First-principles data

Task: estimate the ωB97M-V//ωB97X-D3(BJ) result for gaseous Te(tBu)Cl (name: (tert-butyl)chlorotellurium).
Answer: cation energy change on optimisation from the neutral molecule's geometry -0.08 eV and E(anion//anion) − E(anion//neutral) -1.15 eV